First-principles data

crystal  theory  remark  result
interface between Ni(111) and Y2SiO5(−111)  r²SCAN+rVV10  this method failed a lab check: a work of adhesion's change between two substrates  separation work 1.21 J m⁻²; metal–substrate work of adhesion Wa (not exceeding 2σ_metal) 1.21 J m⁻²; equilibrium wetting angle θeq 121 deg
Si(111) (Fd-3m)/InF3(0001) (R-3c) heterointerface  r²SCAN+rVV10 with HSE06 band edges  -  VBO (Si − InF3) 5.42 eV; CBO (Si − InF3) 0.100 eV
P-3m1 MgO2H2(0001) on P-3m1 MgCl2(0001)  r²SCAN+rVV10 with HSE06 band edges  -  VBO (MgO2H2 − MgCl2) 3.43 eV; CBO (MgO2H2 − MgCl2) 2.97 eV
Fm-3m CsF(100) on Pm-3m CsAu(100)  r²SCAN+rVV10 with HSE06 band edges  -  VBO (CsF − CsAu) -4.58 eV; CBO (CsF − CsAu) 1.69 eV
Pb0.5Sr0.5HfO3–PbSnO3 heterointerface, strained to PrScO3 (001)  a dielectric-dependent hybrid + SOC  this method failed a lab check: barrier for electrons  CBO (PbSnO3 − Pb0.5Sr0.5HfO3) -1.42 eV
CoSi(100) (P213)/LiBr(100) (Fm-3m) junction  r²SCAN+rVV10  -  shortest nearest-neighbour distance across the interface 2.60 angstrom; interface dipole potential step ΔV 1.01 eV
ThSe(100) (Fm-3m)/Hf2S(0001) (P63/mmc) junction  r²SCAN+rVV10  -  ideal work of separation (W_sep) 2.20 J m⁻²; shortest nearest-neighbour distance across the interface 2.70 angstrom; CPD -3.30 eV
In(101)–monolayer PtS2 interface  r²SCAN+rVV10  -  rigid work of separation 0.566 J m⁻²; monolayer–substrate separation 2.83 angstrom; WF of the contact 3.90 eV; sheet-induced vacuum level shift 1.02 eV
Y(0001)–monolayer BiOCl interface  r²SCAN+rVV10 with HSE06 band edges  the sheet didn't stay whole; this method failed a lab check: a barrier's change between two contacts, against spectra  Schottky barrier Φp 2.75 eV
TiC(100) (Fm-3m) contact on Ge(100) (Fd-3m)  r²SCAN+rVV10 with HSE06 band edges  this method failed a lab check: a barrier's change between two metals on one substrate  Schottky barrier Φn 0.492 eV; Schottky barrier Φp 0.179 eV
BAs(001) contacted by Cd  r2SCAN meta-GGA  -  interfacial energy 0.244 J m⁻²
interface between Pb(111) and ZrSiO4(101)  r²SCAN+rVV10  this method failed a lab check: a work of adhesion's change between two substrates  separation work 0.640 J m⁻²; metal–substrate work of adhesion Wa (not exceeding 2σ_metal) 0.636 J m⁻²; equilibrium wetting angle θeq 68.5 deg